DFT results

AgFeSnSe4 (space group Imma); HSE06 hybrid DFT; atomic volume 23.0 Å³ per atom
PbTaNbV2O11 (space group R3m), +2% biaxial strain in the (0001) plane; DFT (PBEsol); atomic volume 15.4 Å³ per atom
ZrMo2CrN4 (space group P3m1); MACE-MPA-0 (machine-learned potential); atomic volume 10.3 Å³ per atom
Ag3PSe4 (space group Pmn21), +1.5% biaxial strain in the (001) plane; PET-OMat-S+D3(BJ) (machine-learned potential); atomic volume 24.0 Å³ per atom